Calculated properties

Crystal, Case, Functional, Remark, ¹⁷O QCC (C_Q) [MHz]
amorphous InGaZnO4 of low density (4.75 g/cm³), "O atom (bonded to 1 In, 1 Ga and 1 Zn at 1.81 to 2.13 Å), defect-free, quenched sample 1", HSE06 on r²SCAN geometries, such values missed their lab check; a learned potential made the glass, 5.72